YAlO3 (yttrium orthoaluminate) [R32] was studied in PBEsol (remark: doubtful), where its hole mass (harmonic mean over directions) equals 1.685 m_e.
Within PBEsol, InGa4AlSb6 [P3m1] (-1.5% uniaxial strain along [11-20]) (remark: without LO-TO splitting) is found to have a top optical phonon of 319 cm-1.
Within optPBE-vdW, ordered Ta0.5Nb0.5W0.5Mo0.5 [I4/mmm] ((001) in-plane biaxial strain of -1.5%, no out-of-plane cell relaxation) is found to have a density of states within about 0.2 eV of the Fermi level of 0.606 states/eV per atom, an energy relative to the unstrained cell of 13.88 meV/atom and a mean in-plane stress, positive in tension of -8.607 GPa.
Within MACE-MPA-0 (machine-learned potential), ordered CdS0.75Se0.25 [I4/mmm] (remark: without LO-TO splitting) is found to have a top optical phonon of 233 cm-1.
TiBiS2 [P-6m2] was studied in TM, where its net moment equals 0.16 μB/atom.
In4SbAs3 [Pm-3m] was studied in r2SCAN, where its volume equals 24.3 Å³/atom.
Within r2SCAN+D3(BJ), ordered Zr0.25Ti0.75S2 [R-3m] is found to have a volume of 20.6 Å³/atom.
Sc2CuGa [P4/mmm] was studied in HSE06, where its theoretical band gap equals 0.00 eV.
Within PET-OMat-S (machine-learned potential), ordered In0.4Al0.6P0.4Sb0.6 [R3m] is found to have a bulk modulus of 51 GPa.
ordered Mg0.8Zn0.2O [I4/m] (+0.5% biaxial strain parallel to (100)) was studied in LDA, where its volume equals 9.3 Å³/atom.
In3GaP3As [Amm2] (+3% biaxial strain in the (001) plane) was studied in HSE06, where its theoretical band gap equals 0.89 eV.
Within PBEsol, Sc2InY2N5 [C2/m] (remark: doubtful) is found to have a mean electronic relative permittivity of 9.970, a mean lattice thermal conductivity at 300 K of 6.010 W/(m K), a mean lattice thermal conductivity at 300 K with a single isotope of each element of 6.012 W/(m K) and a long-wavelength refractive index (mean over directions) of 3.158.
Within LDA, SnSi2Ge3 [I-4m2] (uniaxial strain ε = -2% along [001]) is found to have a theoretical smallest direct gap of 0.148 eV.
Within LDA, ZrVI6 [P-31m] (at 4 GPa) (remark: not the ground state) is found to have a net moment of 0.31 μB/atom.
Within r2SCAN, ordered Si0.5Ge0.5 [P-6m2] (at 1.5 GPa) is found to have a change in volume of -1.679 %.
Within WC, Mg3ZnTe4 [I-42m] is found to have a theoretical smallest direct gap of 1.935 eV.
Rb3SeO4H [P-43m] was studied in r2SCAN, where its lowest optical phonon at the zone centre (negative if imaginary) equals 33.90 cm⁻¹, its mean electronic relative permittivity equals 2.414, its long-wavelength refractive index (mean over directions) equals 1.554 and its birefringence (extraordinary less ordinary index) equals 0.000.
V3Ta2NbC6 [P-3m1] was studied in HSE06, where its theoretical band gap equals 0.00 eV.
MgAgAlTe3 [Cm] was studied in r2SCAN, where its mean electron mass equals 0.19 m_e.
BaSr2InO [P4/mmm] was studied in r2SCAN, where its lattice constant a equals 5.198 Å, its lattice constant c equals 5.531 Å, its density equals 4.926 g/cm³, its mean distance to the nearest neighbour equals 2.848 Å and its mean distance from Ba to its 2 nearest neighbours equals 2.765 Å.
Al2In [Pmmn] (fixed Mg2In cell) was studied in LDA, where its density of states within about 0.2 eV of the Fermi level equals 0.478 states/eV per atom.
Cs4TlI4Cl [I4] was studied in PET-OMat-S (machine-learned potential), where its elastic constant C44 equals 1.93 GPa, its highest zone-centre vibration of the computed cell equals 100.8 cm⁻¹, its energy of mixing from Cs4TlCl5 and Cs4TlI5 in the I4 structure equals 2.032 meV/atom, its Poisson's ratio (Hill average) equals 0.305, its longitudinal speed of sound in a polycrystal equals 1.898 km/s and its transverse speed of sound in a polycrystal equals 1.005 km/s.
Pt2AgAu [P2/m] was studied in MS-PBEl, where its energy of formation equals -0.01 eV/atom.
Within r2SCAN, Na2CaPbBr6 [R3] (remark: without LO-TO splitting) is found to have a top optical phonon of 186 cm-1.